First-principles data

1. low-density amorphous InGaZnO4 (4.75 g/cm³), Ga atom (bonded to 4 O; 3.83 Å from the defect) at interstitial H (charge -1; as a hydroxyl; nearest metals Ga at 2.4 Å, In at 2.5 Å, Zn at 2.7 Å, In at 2.9 Å and In at 3.0 Å): r²SCAN (remark: such values missed their lab check; a learned potential made the glass; metals trap two of the electrons, and in HSE06 such forms are almost never as stable as charge +1; the sign means little, as η is near 1) quadrupole coupling C_Q of ⁷¹Ga -12.8 MHz, field-gradient asymmetry η 1
2. 2H-WS2 (P63/mmc), Ta substituting for W (TaW): DD-RSH-CAM (remark: this method missed its lab check) highest stable charge 0.00 e, lowest stable charge -1 e
3. hydroxylated monoclinic HfO2(-111) surface with terminal and bridging OH densities of 2.3 and 2.3 nm⁻², respectively, reaction O-H* + AlMe3 → O-AlMe2* + CH4 (first ligand exchange), 1.31 nm² cell: rev-vdW-DF2//r2SCAN+rVV10 (remark: not checked against measurements) adsorption energy before reaction (negative if bound) -1.66 eV, reaction energy (from the separated reactants to the separated products) -2.81 eV, reaction energy (from the separated reactants to the separated products, at the best site found) -3.06 eV, reaction energy (from the separated reactants to the adsorbed products, before desorption) -2.90 eV, desorption energy of the gaseous product 0.09 eV
4. isolated system of one neutral fluorine atom and one neutral iodine atom, lowest electronic state found: scalar-relativistic r2SCAN highest occupied orbital energy (1.8 Å apart) -6.91 eV
5. W (Im-3m), unsupported nanowire of diameter 0.8 nm with its axis along [110], made, 14 atoms per repeat, 300 K, current along the wire: r²SCAN (remark: not checked against measurements; magnetic here, unlike the bulk, perhaps spuriously; functionals differ widely on its moments; another spin state competes; the k-mesh may miscount a channel) ballistic conductance 4.66 G₀, ballistic conductance per cross-sectional area 0.724 ×10¹⁵ S/m², ratio to the bulk's ballistic conductance per area 0.915, ratio to the bulk's conductivity (at the same constant relaxation time) 0.293, share of the ballistic conductance in the majority spin channel 37 %
6. Si(111) covered by 1 ML H (one per top Si atom), etch step (*Si)GeBr3 + Br(g) → *Si• + GeBr4(g) (Br• breaking the last Ge-Si back bond, from the Ge side), 1.15 nm² cell: r2SCAN+rVV10 (remark: without the halogen atom's spin-orbit coupling) zero-point correction to the adsorption energy before reaction 0.01 eV, zero-point correction to the reaction energy (from the separated reactants to the separated products) 0.00 eV
7. α-cristobalite SiO2(101) with 4.9 single silanols per nm², reaction O-SiH(NMe2)2* + H2O + H2O → O-SiH(NMe2)(OH)* + HNMe2 + H2O (co-reactant's ligand exchange; following O-H* + SiH(NMe2)3 → O-SiH(NMe2)2* + HNMe2; the grafted Si is bonded to one O of the surface), 1.63 nm² cell: transition-state theory on RPBE//r2SCAN+rVV10 (remark: r2SCAN+rVV10 missed its lab check on barriers; the products lie above the transition state) log10 of the rate constant of crossing the barrier in s⁻¹ (from the adsorbed state, 100 °C) -6.7, log10 of the rate constant of crossing the barrier in s⁻¹ (from the adsorbed state, 200 °C) -3.0, log10 of the rate constant of crossing the barrier in s⁻¹ (from the adsorbed state, 300 °C) -0.7, log10 of the rate constant of crossing the barrier in s⁻¹ (from the adsorbed state, 400 °C) 1.0
8. gaseous BCl2(NEtMe), name: dichloro(ethylmethylamino)borane: PBE0-D3(BJ)//ωB97X-D3(BJ) (remark: not checked against measurements) adiabatic ionization energy 8.83 eV
9. splitting of a free InHBr molecule into neutral InH and Br fragments: r2SCAN-D4//ωB97X-D3(BJ) (remark: not checked against measurements) bond dissociation energy at 0 K 2.46 eV
10. amorphous Al2O3 with 7.2 OH per nm², surface O atom (bonded to H and 3 Al; donating an H bond to O; 2.9 Å below the surface's top heavy atom): HSE06 ΔSCF on r2SCAN+rVV10 geometries (remark: one small patch, and a learned potential made the glass; the surface is metastable, as it has a lower form) core-level O 1s binding energy (from the vacuum level, calibrated to one measured line) 537.32 eV, core-level O 1s binding-energy shift (relative to the substrate's own line) 1.33 eV
11. gaseous ZnEt2(NMe3), name: diethyl(trimethylamine)zinc: ωB97M-V without VV10//ωB97X-D3(BJ) (remark: not checked against measurements) mean static electronic polarizability 18.8 Å³
12. aqueous reaction of H3PO4 with B(OH)2-OSi(OH)3 (a model cluster for borosilicate glass) that breaks the B–O bond, 2 further explicit waters, etchant at 1 mol/L, associative path: r2SCAN-D4/SMD//B3LYP-D4 (remark: this method missed its lab check) Gibbs energy barrier at 25 °C (largest rise from the reactants or any minimum reached first) 49.2 kJ/mol, log10 of the Eyring rate per bond in s⁻¹ (25 °C, 1 mol/L of etchant) 4.2
13. non-crystalline In–Ga–Zn oxide with [In]:[Ga]:[Zn] = 1:3:2, O atom (bonded to 1 In, 1 Ga and 1 Zn; 2.89 Å from the defect) at interstitial H (charge +1; as a hydroxyl; nearest metals Zn at 2.5 Å, In at 2.5 Å, Ga at 2.5 Å, Zn at 2.6 Å and In at 2.7 Å): LAK on r2SCAN geometries (remark: such values missed their lab check; a learned potential made the glass) quadrupole coupling C_Q of ¹⁷O 5.19 MHz
14. sulfur at the Σ7 (321)[-111] symmetric tilt grain boundary in fcc rhodium, most stable site, one solute atom per 0.81 nm²: r²SCAN shortest S-Rh distance from the solute 2.29 Å, Bader charge of the S solute -0.36 e, Voronoi volume of the S solute 12.9 Å³
15. Si on Mo's site in free-standing monolayer 2H-MoS2: HSE (remark: such values missed their lab check) transition level above valence band (+1/0) 0.13 eV, transition level below conduction band (+1/0) 2.10 eV, transition level relative to the vacuum level (+1/0) -6.25 eV, transition level above valence band (0/-1) 1.26 eV, transition level below conduction band (0/-1) 0.96 eV, transition level relative to the vacuum level (0/-1) -5.12 eV
16. ZB ZnO containing 4.17% strontium (cation basis), stress-free, one quasi-random Zn46Sr2O48 cell: DFT-LDA (remark: not checked against measurements) energy relative to the wurtzite phase 15.8 meV per formula unit
17. the gas-phase dissociation CoBr(CO)2 → CoBr(CO) + CO: r2SCAN-D4//ωB97X-D3(BJ) (remark: not checked against measurements) bond dissociation energy at 0 K 1.29 eV
18. cleavage of adsorbed SiH3I into adsorbed SiH3 and one I adatom on the Si-terminated (021) face of TiSi2 in the C49 structure (lattice constants ordered a < c < b): rev-vdW-DF2 (remark: not checked against measurements) reaction energy (each species adsorbed separately) -1.60 eV
19. bare Ru(0001), 1.01 nm² cell: r2SCAN+rVV10 work function 5.15 eV
20. gas-phase dissociative electron attachment e⁻ + GaMe2Cl → GaMe2⁻ + Cl: r2SCAN-D4//ωB97X-D3(BJ) (remark: not checked against measurements) thermochemical threshold energy at 0 K 3.80 eV
21. ZrB2 (P6/mmm), AlB2-type structure, in shear on (11-22) along [-1-123], other stresses relaxed: r²SCAN distance between the Zr-B neighbours that the load stretches most (at 0% shear strain) 2.549 Å, distance between the Zr-B neighbours that the load stretches most (at 1.4% shear strain) 2.554 Å, distance between the Zr-B neighbours that the load stretches most (at 3.5% shear strain) 2.563 Å, distance between the Zr-B neighbours that the load stretches most (at 7% shear strain) 2.582 Å, distance between the Zr-B neighbours that the load stretches most (at 10.5% shear strain) 2.605 Å, distance between the Zr-B neighbours that the load stretches most (at 14% shear strain) 2.634 Å
22. gaseous Fe(C2H4)(CO)3, name: tricarbonyl(ethylene)iron: binary-encounter-Bethe (BEB) theory on Hartree-Fock orbitals with an ωB97M-V threshold (remark: not checked against measurements; Hartree-Fock's electronic state may differ from DFT's; a ground state's spin is unsure) total electron-impact ionization cross section at 50 eV 13.4 Å², total electron-impact ionization cross section at 70 eV 14.9 Å², total electron-impact ionization cross section at 100 eV 15.3 Å², total electron-impact ionization cross section at 200 eV 13.2 Å², total electron-impact ionization cross section at 500 eV 8.35 Å², total electron-impact ionization cross section at 1000 eV 5.23 Å²
23. an isolated pair of neutral He and Pd atoms, lowest electronic state found, relative to the separate atoms: scalar-relativistic ωB97M-V (remark: not checked against measurements) interaction energy (0.7 Å apart) 65.80 eV, interaction energy (0.8 Å apart) 39.56 eV, interaction energy (0.9 Å apart) 24.07 eV, interaction energy (1 Å apart) 14.63 eV, interaction energy (1.1 Å apart) 8.818 eV, interaction energy (1.2 Å apart) 5.253 eV
24. amorphous In-Ga oxide (In:Ga = 1:1), O atom (of a hydroxyl; neighbours Ga at 2.04 Å (which has 5 O), In at 2.09 Å (6 O); H at 0.982 Å; 0.98 Å from the defect) at interstitial H (charge +1; as a hydroxyl; nearest metals In at 2.7 Å, Ga at 2.7 Å, In at 2.7 Å, Ga at 2.8 Å and In at 2.9 Å): LAK ΔSCF on r2SCAN geometries (remark: a learned potential made the glass; includes a lasting rearrangement of the glass; without the cell's charged background, about 0.2 eV higher per unit of positive charge) core-level O 1s binding-energy shift (relative to its element's mean in the defect-free film) 0.66 eV
25. an O vacancy near the interface of amorphous HfO2 on amorphous SiO2 (model 2), 1.0 Å into the amorphous HfO2 from interface 1, total charge +1, reaction: H in the O vacancy → the vacancy + H on a nearby anion: HISS (remark: one path at one site in one model; not checked against measurements) forward barrier 2.67 eV, reverse barrier 0.27 eV, reaction energy (final less initial state) 2.41 eV
26. process ReO2Cl(g) + e⁻ → ReOCl(g) + O⁺(g) + 2e⁻: PBE0-D3(BJ)//ωB97X-D3(BJ) (remark: not checked against measurements) thermochemical threshold energy at 0 K 20.45 eV
27. homogeneous gas-phase silylation step Ta(CH3)3Cl2 + Si2H6 → Ta(SiH3)(CH3)3Cl + SiH3Cl: ωB97X-D3(BJ) Ta-Si distance (new bond in the first product) 2.58 Å, Ta-Si Mayer bond order (new bond in the first product) 1.01, Hirshfeld charge on the Ta in the first product 0.59 e, Si-Cl distance (new bond in the second product) 2.05 Å, Si-Cl Mayer bond order (new bond in the second product) 1.13, Hirshfeld charge on the Si in the second product 0.34 e
28. GaN (hexagonal, P63mc) with 2.78% Se occupancy on the N site (1.2×10²¹ cm⁻³), periodic array of neutral dopants, at the undoped r2SCAN lattice, no spin-orbit coupling: TASK on r2SCAN geometries (remark: the same calculation in HSE06 missed its lab check) optical effective mass along c (undoped host with as many electrons in rigid bands) 0.409 m_e, optical effective mass perpendicular to c (undoped host with as many electrons in rigid bands) 0.465 m_e
29. ilmenite-structured PrAlO3, stress-free: r2SCAN+rVV10 (remark: not checked against measurements; the ilmenite-type cell's phonons weren't tested) energy relative to the perovskite phase 1621.5 meV per formula unit
30. the gas-phase dissociative ionization e⁻ + TaCl3 → TaCl2 + Cl⁺ + 2 e⁻: CCSD(T)//ωB97X-D3(BJ) (remark: not checked against measurements; a ground state's spin is unsure) thermochemical threshold energy at 0 K 17.69 eV
31. Si nitride Si-N scission by H3PO4 (Si(OH)3-NH2 cluster, aqueous phase), 4 further explicit waters, etchant at 1 mol/L, associative path: LC-ωPBE-D3(BJ)/SMD//B3LYP-D4 (remark: this method missed its lab check; the change with temperature is unreliable; ωB97M-V's Si-N barriers are far below those from measured etch rates) log10 of the Eyring rate per bond in s⁻¹ (80 °C, 1 mol/L of etchant) 9.0, log10 of the Eyring rate per bond in s⁻¹ (160 °C, 1 mol/L of etchant) 9.2
32. amorphous InGaO_x (In/Ga = 3/1), In atom (bonded to 4 O; to 5 O without the defect; 2.52 Å from the defect) at an O vacancy (charge +2; the missing O was bonded to 4 In; nearest metals In at 2.4 Å, In at 2.5 Å, In at 2.6 Å, In at 3.1 Å and In at 3.2 Å): LAK on r2SCAN geometries (remark: such values missed their lab check, which had only other elements; a learned potential made the glass; includes a lasting rearrangement of the glass) quadrupole coupling C_Q of ¹¹⁵In -177 MHz